Calculated properties

crystal; case; method; remark; result
amorphous Al2O3 with 7.2 OH groups/nm²; "C atom (bonded to 3 H and Al; one of 2 alike) of intact adsorbed AlHMe2, 0.90 nm⁻² coverage"; HSE06 ΔSCF on r2SCAN+rVV10 geometries; "its lab check passed, but had no case like this; one small patch, and a learned potential made the glass; the surface is metastable, as it has a lower form; a bond of the surface opens"; core-level C 1s binding energy (from the vacuum level of the adsorbate-free surface, calibrated to one measured line) 288.25 eV
bare (0001) face of beta-Si3N4; "C atom (bonded to H and 2 C, and to Si of the surface; C-C 1.55 to 1.57 Å, C-surface Si 1.84 Å) of intact adsorbed aniline, 0.67 nm⁻² coverage"; HSE06 ΔSCF on r2SCAN+rVV10 geometries; "its lab check passed, but had no case like this; the surface is metastable, as it has a lower form"; core-level C 1s binding energy (from the vacuum level of the adsorbate-free surface, calibrated to one measured line) 290.08 eV
OH-terminated anatase TiO2(001) (4.7 terminal OH nm⁻²); "C atom (in C9H21O6Ti; bonded to H, O and 2 C; one of 2 alike) of the adsorbed product of the step O-Ti(OiPr)3* + O3 → O-Ti(OiPr)2(OCMe2-OOOH)* (earlier: Ti(OiPr)4 binds at O-H and loses OiPr as iPrOH), 0.78 nm⁻² coverage"; r2SCAN ΔSCF on r2SCAN+rVV10 geometries; "its lab check passed, but had no case like this; the real surface's full reconstruction is left out; the product may have lower forms"; core-level C 1s binding energy (from the vacuum level of the adsorbate-free surface, calibrated to one measured line) 291.29 eV
amorphous InGaZnO4 with 6.9 OH groups/nm²; "C atom (bonded to 2 H, O and C; one of 4 alike) of intact adsorbed Si(OEt)4, 0.86 nm⁻² coverage"; HSE06 ΔSCF on r2SCAN+rVV10 geometries; "its lab check passed, but had no case like this; one small patch, and a learned potential made the glass; the surface is metastable, as it has a lower form; partly dissociated, with a bond stretched by over 18%; a bond of the surface opens"; core-level C 1s binding energy (from the vacuum level of the adsorbate-free surface, calibrated to one measured line) 291.03 eV
H/Si(100)-(2×1) (1 ML, one H per dimer atom); "C atom (in C5H13AlO; bonded to 3 H and C; one of 2 alike) of reacted AlMe2(OiPr) (inserted into a surface Si-Si bond), 0.85 nm⁻² coverage"; r2SCAN ΔSCF on r2SCAN+rVV10 geometries; "its lab check passed, but had no case like this; other products may be lower"; core-level C 1s binding energy (from the vacuum level of the adsorbate-free surface, calibrated to one measured line) 289.92 eV
pristine AlN (10-10) facet; "C atom (in C2H6N; bonded to 3 H and N; one of 2 alike) of the adsorbed product of the step SiMe3(NMe2) → SiMe3* + NMe2*, 1.08 nm⁻² coverage"; PBEsol ΔSCF on r2SCAN+rVV10 geometries; "its lab check passed, but had no case like this; the product may have lower forms"; core-level C 1s binding energy (from the vacuum level of the adsorbate-free surface, calibrated to one measured line) 289.96 eV
dehydrated amorphous SiO2 surface exposing strained silicon atoms and bearing 1.4 free OH groups per square nanometer; "C atom (in CH3; bonded to 3 H, and to Si of the surface) of reacted InMe3 (split into C2H6In (on O) and CH3 (on Si)), 0.69 nm⁻² coverage"; r2SCAN ΔSCF on r2SCAN+rVV10 geometries; "its lab check passed, but had no case like this; one small patch, and a learned potential made the glass; the surface is metastable, as it has a lower form; other products may be lower"; core-level C 1s binding energy (from the vacuum level of the adsorbate-free surface, calibrated to one measured line) 290.61 eV
gaseous diethyltellurium (TeEt2); "C atom (bonded to 3 H and C; one of 2 alike), gas phase, single molecule"; HSE06 ΔSCF on r2SCAN+rVV10 geometries; its lab check passed, but lacked some of these elements; "core-level C 1s binding energy (from the vacuum level, calibrated to one measured line) 290.64 eV; core-level C 1s binding-energy shift (relative to C bonded to 4 H in gaseous CH4) -0.20 eV"
hydroxylated monoclinic ZrO2(-111), with 4.5 bridging OH per nm²; "C atom (in C6H17N2OZr; bonded to 3 H and C; one of 2 alike) of the adsorbed product of the step O-Zr(NEtMe)3* + H2O → O-Zr(NEtMe)2(OH)* + HNEtMe (earlier: Zr(NEtMe)4 binds at O-H and loses NEtMe as HNEtMe), coverage 0.75 per nm²"; r2SCAN ΔSCF on r2SCAN+rVV10 geometries; "its lab check passed, but had no case like this; the product may have lower forms"; core-level C 1s binding energy (from the vacuum level of the adsorbate-free surface, calibrated to one measured line) 289.76 eV
clean C54-TiSi2(001); "C atom (in C2H6In; bonded to 3 H and In) of reacted InMe3 (split into C2H6In (on Si and Ti) and CH3 (on Si)), 0.64 nm⁻² coverage"; r2SCAN ΔSCF on r2SCAN+rVV10 geometries; "its lab check passed, but had no case like this; the thin slab distorts; the surface is metastable, as it has a lower form; other products may be lower"; core-level C 1s binding energy (from the Fermi level, calibrated to one measured line) 284.12 eV
gaseous benzenethiol (PhSH); "C atom (bonded to H and 2 C; C-C 1.39 Å; the higher in binding energy of 2 such; one of 2 alike), gas phase, single molecule"; RPBE ΔSCF on r2SCAN+rVV10 geometries; -; "core-level C 1s binding energy (from the vacuum level, calibrated to one measured line) 290.25 eV; core-level C 1s binding-energy shift (relative to C bonded to 4 H in gaseous CH4) -0.59 eV"
pristine TiN (100) facet; C atom (bonded to 3 H and C) of intact adsorbed MeCHO, 0.86 nm⁻² coverage; RPBE ΔSCF on r2SCAN+rVV10 geometries; "its lab check passed, but had no case like this; the hole is probably overscreened in this small cell"; core-level C 1s binding energy (from the Fermi level, calibrated to one measured line) 284.97 eV
hydroxylated monoclinic HfO2(-111) surface (2.3 terminal OH/nm², 2.3 bridging OH/nm²); "C atom (in C8H11O2Si; bonded to 3 H and O; one of 2 alike) of the adsorbed product of the step O-H* + SiPh(OMe)3 → O-SiPh(OMe)2* + MeOH, 0.76 nm⁻² coverage"; PBEsol ΔSCF on r2SCAN+rVV10 geometries; "its lab check passed, but had no case like this; the product may have lower forms"; core-level C 1s binding energy (from the vacuum level of the adsorbate-free surface, calibrated to one measured line) 290.91 eV
SiO2 on 3C-SiC(001); mean line of the regular C atoms inside the 3C-SiC in a stack; r2SCAN ΔSCF on HSE06 geometries; one small model of the interface; core-level C 1s binding energy (from the valence band maximum of 3C-SiC, calibrated to one measured line) 281.73 eV
clean (0001) surface of ruthenium; "C atom (bonded to 3 H and Si; one of 3 alike) of intact adsorbed SiMe3F, 0.99 nm⁻² coverage"; r2SCAN ΔSCF on r2SCAN+rVV10 geometries; "its lab check passed, but had no case like this; at best metastable, as a reacted form is lower"; core-level C 1s binding energy (from the Fermi level, calibrated to one measured line) 284.10 eV
bare Mo(110); "C atom (in C2H2; bonded to H and C, and to 3 Mo of the surface; one of 2 alike) of reacted C2H4 (split into C2H2 (on Mo) and 2 × H (on Mo)), coverage 0.89 per nm²"; RPBE ΔSCF on r2SCAN+rVV10 geometries; other products may be lower; core-level C 1s binding energy (from the Fermi level, calibrated to one measured line) 283.71 eV
(2×2) phase of fcc-site O on Ir(111) at 1/4 ML coverage; C atom (bonded to 2 H, C and S) of intact adsorbed BuSH, 0.98 nm⁻² coverage; r2SCAN ΔSCF on r2SCAN+rVV10 geometries; its lab check passed, but had no case like this; core-level C 1s binding energy (from the Fermi level, calibrated to one measured line) 284.67 eV
bare NiAl(110); "C atom (in C2H3O; bonded to O and C, and to Ni of the surface) of reacted acetic acid (split into C2H3O (on Al and Ni) and OH (on Al and Ni)), coverage 1.08 per nm²"; r2SCAN ΔSCF on r2SCAN+rVV10 geometries; "its lab check passed, but had no case like this; other products may be lower"; core-level C 1s binding energy (from the Fermi level, calibrated to one measured line) 285.26 eV
bare RuAl(110); "C atom (in C2H5; bonded to 2 H and C, and to 2 Ru of the surface) of reacted ZnEt2 (split into C2H5Zn (on Ru) and C2H5 (on Ru)), coverage 1.00 per nm²"; PBEsol ΔSCF on r2SCAN+rVV10 geometries; "its lab check passed, but had no case like this; other products may be lower"; core-level C 1s binding energy (from the Fermi level, calibrated to one measured line) 284.80 eV
gaseous methylhydrazine (MeNHNH2); C atom (bonded to 3 H and N), isolated molecule; HSE06 ΔSCF on r2SCAN+rVV10 geometries; -; "core-level C 1s binding energy (from the vacuum level, calibrated to one measured line) 291.61 eV; core-level C 1s binding-energy shift (relative to C bonded to 4 H in gaseous CH4) 0.77 eV"
gaseous (diethylamino)silane (SiH3(NEt2)); "C atom (bonded to 3 H and C; one of 2 alike), gas phase, single molecule"; HSE06 ΔSCF on r2SCAN+rVV10 geometries; -; "core-level C 1s binding energy (from the vacuum level, calibrated to one measured line) 290.49 eV; core-level C 1s binding-energy shift (relative to C bonded to 4 H in gaseous CH4) -0.35 eV"
bare Cu(111); "C atom (in C3H9Si; bonded to 3 H and Si; one of 3 alike) of the adsorbed product of the step SiMe3(NMe2) → SiMe3* + NMe2*, coverage 1.14 per nm²"; RPBE ΔSCF on r2SCAN+rVV10 geometries; "its lab check passed, but had no case like this; the product may have lower forms"; core-level C 1s binding energy (from the Fermi level, calibrated to one measured line) 283.71 eV
bare W(110); "C atom (in C8H10O2Ru; bonded to O and Ru, and to 2 W of the surface) of the adsorbed product of the step Ru(dmbd)(CO)3 → Ru(dmbd)(CO)2* + CO* (dmbd = 2,3-dimethylbutadiene), coverage 0.88 per nm²"; r2SCAN ΔSCF on r2SCAN+rVV10 geometries; "its lab check passed, but had no case like this; the product may have lower forms"; core-level C 1s binding energy (from the Fermi level, calibrated to one measured line) 284.98 eV
clean (111) surface of rhodium; "C atom (in C2H5; bonded to 2 H and C, and to 2 Rh of the surface) of reacted ZnEt2 (split into C2H5Zn (on Rh) and C2H5 (on Rh)), 1.01 nm⁻² coverage"; RPBE ΔSCF on r2SCAN+rVV10 geometries; "its lab check passed, but had no case like this; other products may be lower"; core-level C 1s binding energy (from the Fermi level, calibrated to one measured line) 283.93 eV